Computed values

[rev-vdW-DF2] 2L GeI₂ with antiparallel AbC-AcB stacking order, sites lettered from the bottom, anions in capitals (remark: not checked against measurements): absolute VBM position (referenced to the vacuum above) = -5.981 eV, E_C − E_vac,top = -3.945 eV
[optB86b-vdW] AbA BcB-stacked Janus bilayer MoSSe (S-Mo-Se/Se-Mo-S), at +2% biaxial strain, sites lettered from the bottom, anions in capitals (remark: not checked against measurements): absolute VBM position (referenced to the vacuum above) = -5.921 eV, E_C − E_vac,top = -4.877 eV
[GGA-PBEsol] an α-In2Se3-type monolayer of Ga2Se2Te (Se-Ga-Te-Ga-Se from the bottom), relaxed from a polar start, fourfold metal below and sixfold above (remark: not checked against measurements; rough, as the gap is nearly or fully closed; the polar form is unstable; another form is lower than the polar one): absolute VBM position (referenced to the vacuum above) = -5.035 eV, E_C − E_vac,top = -5.072 eV
[LDA] monolayer CdCl₂ on monolayer GaSe (parallel, AbbA BcA stacking), sites lettered from the bottom, anions in capitals, strained to a common lattice (remark: not checked against measurements): absolute VBM position (referenced to the vacuum above) = -5.905 eV, E_C − E_vac,top = -4.114 eV
[optB86b-vdW] a bilayer of GaSe-type Ga2SSe (Se-Ga-Ga-S from the bottom) on GaSe-type Ga2SSe (S-Ga-Ga-Se from the bottom) in AbbA CbbC stacking, sites lettered from the bottom, anions in capitals (remark: not checked against measurements): absolute VBM position (referenced to the vacuum above) = -5.990 eV, E_C − E_vac,top = -4.290 eV
[LDA] a bilayer of PtSSe (S-Pt-Se from the bottom) on PtSe2 in AbC BaC stacking, sites lettered from the bottom, anions in capitals, strained to a common lattice (remark: not checked against measurements): absolute VBM position (referenced to the vacuum above) = -4.934 eV, E_C − E_vac,top = -4.494 eV
[r2SCAN+rVV10] monolayer ZrSSe on monolayer GaSe, S-Zr-Se from the bottom, in AbbA CaB stacking, sites lettered from the bottom, anions in capitals, strained to a common lattice (remark: not checked against measurements): vacuum-aligned VBM (upper-side vacuum as zero, at 0.18 of the Γ-to-K path) = -6.055 eV, share of the VBM partial charge density in layer 1 from the bottom = 89 %, share of the VBM partial charge density in layer 2 from the bottom = 11 %, vacuum-aligned CBM at M (top-side vacuum reference) = -5.216 eV, proportion of the conduction-band-edge state localised in layer 1 from the bottom = 1 %, proportion of the conduction-band-edge state localised in layer 2 from the bottom = 99 %
[r2SCAN+rVV10] an NbOI2-type monolayer of NbOCl2, at +4% strain along the halogen-bridged axis with the other axis held, relaxed from a polar start (remark: not checked against measurements): valence band maximum relative to the vacuum above (at X) = -6.163 eV, energy of the conduction band bottom at Y with the top-side vacuum level set to zero = -5.219 eV
[rev-vdW-DF2 with spin-orbit coupling] PtS₂(1L)/Ga₂Te₃(1L) stack (polar Ga₂Te₃, α-In₂Se₃ prototype), 2×2 on √3×√3 cells, rotated by 30°, the polar layer strained to fit, the polar layer's dipole towards PtS2, which lies on its fourfold side (remark: not checked against measurements; rough, as the gap is nearly or fully closed): valence-band maximum (VBM) referenced to the upper vacuum level, at the zone-folded Γ point of the supercell = -4.822 eV, share of the VBM partial charge density in layer 1 from the bottom = 100 %, share of the VBM partial charge density in layer 2 from the bottom = 0.00 %, conduction band minimum relative to the vacuum above (at 0.13 of the way from M to K in the supercell's folded zone) = -4.858 eV, proportion of the conduction-band-edge state localised in layer 1 from the bottom = 55 %, proportion of the conduction-band-edge state localised in layer 2 from the bottom = 45 %
[LDA] a parallel bilayer of CdCl2 on ZrSe2 in AbC AbC stacking, sites lettered from the bottom, anions in capitals, strained to a common lattice (remark: not checked against measurements): absolute VBM position (referenced to the vacuum above) = -5.609 eV, E_C − E_vac,top = -5.321 eV
[LDA] α-In₂Se₃-type monolayer of In₂SSe₂ (Se-In-S-In-Se from the bottom), relaxed from a polar start, fourfold metal below and sixfold above (remark: not checked against measurements): absolute VBM position (referenced to the vacuum above) = -6.540 eV, E_C − E_vac,top = -5.719 eV